Calculated properties

- rutile VO<sub>2</sub> (P4<sub>2</sub>/mnm, no. 136), -2.25% uniaxial strain along [110]: r2SCAN meta-GGA unit-cell parameter a 4.487 Å, length of lattice vector c 2.853 Å, density 4.795 g/cc, average nearest-neighbor distance ⟨d<sub>NN</sub>⟩ 1.898 Å, minimum first-shell coordination distance d<sub>min</sub> of O 1.884 Å, longest center-to-vertex distance in the O coordination polyhedron 1.926 Å [measured: unstrained VO2 (C4 (rutile type), P42/mnm): density = 4.65 g/cm³; unstrained VO2 (R, P42/mnm): a = 4.55, c = 2.86 Å]
- Ta5Pd (P4/mmm): WC theoretical band-gap energy 0.00 eV